When an Ag2ZnIn7(103) slab [I4/mmm] is calculated with r²SCAN, the E_surf is 0.4 J/m².
We ran r²SCAN on Ca2BeSi2O7 [P-421m] and found that its K_0 is 118 GPa.
When Zn2VO4 [Imma] is calculated with r2SCAN+U, the K_0 is 182 GPa.
When calcite LuBO3 [R-3c] (temperature: 300) is calculated with Boltzmann equation in r2SCAN, the κ_l,avg at T = 300 K (r²SCAN) is 8.9 W m⁻¹ K⁻¹, the r2SCAN BTE phonon thermal conductivity κ_ph in the direction of poorest heat conduction at 300 K is 8.58 W m⁻¹ K⁻¹, the ratio of maximum to minimum directional lattice thermal conductivity at 300 K from the Boltzmann transport equation with the r2SCAN functional is 1.10, the average relative linewidth ⟨Γ/ω⟩ at 300 K from the r2SCAN phonon Boltzmann equation is 1.66 % and the wave-like tunneling fraction of the lattice thermal conductivity at 300 K from the Boltzmann transport equation with r2SCAN is 2.55 %.